Calculated properties

Crystal & System & Functional & Remark & Result \\
\hline
bare copper(111) & reaction [C4H9S]* + Ru(dmpd)2 → dmpd* + [C4H9S]Ru(dmpd) (Ru(dmpd)2 = bis(2,4-dimethylpentadienyl)ruthenium) at a full inhibitor layer of butanethiol (bound by BuSH → C4H9S* + ½ H2; 6.1 per nm²), slab cell with a surface area of 1.48 nm² & optB88-vdW//r2SCAN+rVV10 & not checked against measurements; a surface atom is drawn up, over an unknown barrier; an inhibitor lifts off the surface, over an unknown barrier; from a constrained structure, not a true saddle; includes a rearrangement of the surface & transition-state energy relative to the separated reactants 2.54 eV; activation energy E$_a$ referenced to the adsorbed state 3.15 eV \\
bare tungsten(110) & reaction Hf(NMe2)4 → C8H23HfN4* + H* (by C-H scission; Hf(NMe2)4 = tetrakis(dimethylamido)hafnium) at a full inhibitor layer of 1-octanethiol (bound by OctSH → C8H17S* + ½ H2; 6.1 per nm²), slab cell with a surface area of 1.48 nm² & rev-vdW-DF2//r2SCAN+rVV10 & not checked against measurements; from a constrained structure, not a true saddle & transition-state energy relative to the separated reactants 11.94 eV; activation energy E$_a$ referenced to the adsorbed state 12.37 eV; E$_{TS}$(inhibited) − E$_{TS}$(uninhibited), each at its best site 14.98 eV \\
amorphous HfO2 with 6.7 OH per nm² & reaction O-[C2H6ClSi]* + Hf(NMe2)4 → O-Hf(NMe2)3* + [C2H6ClSi]NMe2 (Hf(NMe2)4 = tetrakis(dimethylamido)hafnium) at a full inhibitor layer of dichlorodimethylsilane (bound by SiMe2Cl2 + H* → SiC2H6Cl* + HCl; 3.3 per nm²), less one molecule per cell,, 1.19 nm² cell & HSE06-D3(BJ)//r2SCAN+rVV10 & not checked against measurements; an unconfirmed saddle; one patch of a glass that a learned potential made & transition-state energy relative to the separated reactants 1.08 eV; activation energy E$_a$ referenced to the adsorbed state 1.95 eV \\
bare ruthenium(0001) & reaction [C8H17S]* + Ru(EtCp)2 → EtCp* + [C8H17S]Ru(EtCp) (Ru(EtCp)2 = bis(ethylcyclopentadienyl)ruthenium) at a full inhibitor layer of 1-octanethiol (bound by OctSH → C8H17S* + ½ H2; 5.7 per nm²), slab cell with a surface area of 1.57 nm² & optB88-vdW//r2SCAN+rVV10 & not checked against measurements; an inhibitor lifts off the surface, over an unknown barrier; from a constrained structure, not a true saddle & transition-state energy relative to the separated reactants 7.59 eV; activation energy E$_a$ referenced to the adsorbed state 8.20 eV \\
amorphous SiO2 with 4.1 OH per nm² & reaction O-[C5H10F3Si]* + HfCl4 → O-HfCl3* + [C5H10F3Si]Cl at a full inhibitor layer of (dimethylamino)dimethyl(3,3,3-trifluoropropyl)silane (bound by SiMe2(C2H4CF3)(NMe2) + H* → SiC5H10F3* + C2H7N; 2.1 per nm²), 1.45 nm² cell & ωB97M-V//r2SCAN+rVV10 & not checked against measurements; one patch of a glass that a learned potential made; the slab has a lower form & transition-state energy relative to the separated reactants 1.07 eV; activation energy E$_a$ referenced to the adsorbed state 1.89 eV; reaction energy before product desorption, relative to the separated reactants -0.29 eV; overall reaction energy, separated reactants to separated products 0.42 eV \\
bare TiN(100) slab & reaction Cu(dmap)2 → Cu(dmap)* + dmap* (Cu(dmap)2 = bis(1-dimethylamino-2-propoxo)copper), slab cell with a surface area of 1.78 nm² & optB88-vdW//r2SCAN+rVV10 & r2SCAN+rVV10 missed its lab check on barriers; a higher saddle may lie on the way; a lower path may exist; a structure isn't fully relaxed & transition-state energy relative to the separated reactants -3.67 eV \\